Computed values

[r²SCAN] Al3CuRu2 (space group Pmma), (100) facet, thickness t = 10.4 Å: work function = 4.81 eV